Computed values

At the r2SCAN+rVV10 level, half-Heusler LiZnAs [F-43m] shows a magnetic moment per atom of 0.00 Bohr magnetons per atom.